crystal & symmetry & case & method & volume [Å³/atom] \\
\hline
CH5NO2 & Pc & at 4 GPa & vdW-DF2 & 7.6 \\